| compound | case | functional | remark | result |
|---|---|---|---|---|
| *CH₃CH → *CH₃C + *H over Pt(111) | - | r2SCAN+rVV10//rev-vdW-DF2 | not checked against measurements | ΔrE for separately adsorbed species -0.95 eV |
| surface reaction CO* → C* + O* over the Si-terminated (110) plane of Mo₅Si₃ | - | rev-vdW-DF2 | not checked against measurements | ΔrE for separately adsorbed species -0.18 eV |
| *CH₃CHCHC → *CH₂CHCHC + *H over Rh(211) | - | optB88-vdW//rev-vdW-DF2 | not checked against measurements | ΔrE for separately adsorbed species -0.38 eV |
| dissociation step *CCHCHCC → *CCHCHC + *C on the (211) facet of Ir | - | optB88-vdW//rev-vdW-DF2 | not checked against measurements | ΔrE for separately adsorbed species -0.05 eV |
| COOH(a) → CO(a) + OH(a) on the ruthenium (10-15) surface | - | RPBE//rev-vdW-DF2 | not checked against measurements | ΔrE for separately adsorbed species -0.84 eV |
| *MoOI₃ → *MoOI₂ + *I over Mo(321) | - | rev-vdW-DF2 | this method puts whole depositions too far uphill; a pose with a barely broken bond is lower; a bond is so stretched that an adsorbate may be little more than its pieces | ΔrE for separately adsorbed species -0.93 eV |
| amorphous Si₃N₄ surface with 4.3 NH₂ nm⁻² and 4.3 NH nm⁻² | reaction [C6H4N3]* + MoO2Cl2 → Cl* + [C6H4N3]MoO2Cl at a full inhibitor layer of benzotriazole (bound by benzotriazole + NH2* → C6H4N3* + NH3; 3.4 per nm²), less one molecule per cell,, surface cell area 1.16 nm² | HSE06-D3(BJ)//r2SCAN+rVV10 | not checked against measurements; its edge-sharing tetrahedra may be unusually reactive; one patch of a glass that a learned potential made; the slab has a lower form | reaction energy with the products still adsorbed, referenced to the separated reactants -0.42 eV; energy of the separated products relative to the separated reactants 0.49 eV |
| hydroxylated monoclinic ZrO₂(-111) with 4.5 bridging OH nm⁻² | reaction MoO2Cl2 → MoO2Cl* + Cl*, surface cell area 1.33 nm² | r2SCAN+rVV10 | not checked against measurements; other bonds change too | reaction energy with the products still adsorbed, referenced to the separated reactants -2.53 eV |